At the r²SCAN level, orthorhombic erbium tantalum nitride ErTa2N4 [Cmcm] (remark: 4f moments left out) shows a net magnetic moment of 0.0 μB per atom.
According to r2SCAN+rVV10, ordered Hg$_{0.5}$Cd$_{0.5}$S [P-4m2, No. 115] has a volume of 25 Å³ per atom.